Pb + Bi system (two neutral atoms in free space), lowest-energy state found, with respect to the isolated atoms by scalar-relativistic CCSD(T) (remark: not checked against measurements) → interaction potential at an internuclear distance of 0.9 Å 723.2 eV, interaction potential at an internuclear distance of 1 Å 458.3 eV, interaction potential at an internuclear distance of 1.1 Å 293.1 eV
one Co atom on free-standing monolayer 1T-ZrS2 with two S vacancies, one in each face and as close as they can be, where it lands, in a periodic sheet of 46 atoms by HSE06+rVV10 on r2SCAN+rVV10 geometries (remark: the spin state depends on the k-mesh) → HOMO energy relative to the vacuum level on the atom's side -5.36 eV, E_LUMO vs. vacuum level on the side with the atom -5.00 eV
amorphous Al2O3 with 7.2 OH per nm², reaction O-H* + AlMe2(OiPr) → O-AlMe(OiPr)* + CH4 (AlMe2(OiPr) = isopropoxodimethylaluminium) at a full inhibitor layer of (dimethylamino)trimethylsilane (bound by SiMe3(NMe2) + H* → SiC3H9* + C2H7N; 2.7 per nm²), 1.11 nm² cell, gas at 10 Pa by transition-state theory on ωB97M-V//r2SCAN+rVV10 (remark: not checked against measurements; one patch of a glass that a learned potential made; the slab has a lower form; with estimated vibrations) → log10 of the first-order rate constant for reaction of the adsorbed species, in s⁻¹, at 250 °C 1.0
reaction RhCp(CO)2* → RhCp(CO)* + CO* on Rh(211) by harmonic transition-state theory on rev-vdW-DF2 (remark: this method missed its lab check on barriers; a lower path, on which other bonds change too, may exist; the barrier may be far too high, as the path may not begin at the reactant's lowest pose; it probably has a faster way to split) → log10 of the reverse rate constant in s⁻¹ at 300 °C, per site at unit coverages 3.9, common logarithm of the reaction probability per molecule striking the surface from the gas at 300 °C 0.0